[r²SCAN+rVV10] fluorinated wurtzite ZnO(10-10), with 11.9 F per nm², surface O atom (bonded to 3 Zn, and to Zr of the adsorbate; 1.7 Å below the adsorbate-free surface's top heavy atom) beside reacted ZrCl4 (split into Cl3F2Zr (with F2 from the slab, on O and Zn) and Cl (on Zn)), coverage 0.75 per nm² (remark: the surface is metastable, as it has a lower form; other products may be lower): shortest O–Zn bond = 1.94 angstrom, d_max(O–Zn) = 2.07 angstrom, distance from surface O to the bonded Zr atom of the adsorbate = 2.14 angstrom